DFT results

1. hydroxylated α-cristobalite SiO2(101) (4.9 OH/nm², single silanols), etch step (*O)SnF3 + H2O(g) → *OH + SnF3(OH)(g) (H2O breaking the last Sn-O back bond; once the site has reacted with 2 HF; Sn in place of the reacting Si atom; the site also has a dative bond to *OH), computational cell spanning 1.63 nm² in the surface plane: transition-state theory on HSE06-D3(BJ)//r2SCAN+rVV10 with a ωB97M-V cluster correction (remark: r2SCAN+rVV10 missed its lab check on barriers; a higher saddle may lie on the way; other bonds change too; the products lie above the transition state; the saddle may be that of another motion; this method's largest rise lies between other states) log base 10 of the number of barrier crossings per second per open site from the gas at 250 °C and 1 Torr 2.2, log base 10 of the number of barrier crossings per second per open site from the gas at 600 °C and 1 Torr 2.4, log10 k (k in s⁻¹, reaction from the adsorbed state, 25 °C) -0.4, log10 k (k in s⁻¹, reaction from the adsorbed state, 250 °C) 5.9, log10 k (k in s⁻¹, reaction from the adsorbed state, 600 °C) 9.2
2. (111) surface of germanium with one H atop every top-layer Ge atom, etch step (*Ge)3Ge(NH2) + HCl(g) → (*Ge)2GeCl(NH2) + *GeH (HCl breaking the Ge-Ge back bond), simulation cell with a 1.25 nm² cross-section parallel to the surface: transition-state theory on HSE06-D3(BJ)//r2SCAN+rVV10 (remark: r2SCAN+rVV10 missed its lab check on barriers; a higher saddle may lie on the way) log10 of the rate in s⁻¹ at which a free site reacts over the barrier with the gas at 1 Torr, 25 °C -20.7, log10 of the rate in s⁻¹ at which a free site reacts over the barrier with the gas at 1 Torr, 250 °C -10.7, log10 of the rate in s⁻¹ at which a free site reacts over the barrier with the gas at 1 Torr, 600 °C -5.3, log10 of the surface reaction rate constant in s⁻¹ at 25 °C, from the adsorbed state -20.4, log10 of the surface reaction rate constant in s⁻¹ at 250 °C, from the adsorbed state -6.0, log10 of the surface reaction rate constant in s⁻¹ at 600 °C, from the adsorbed state 1.7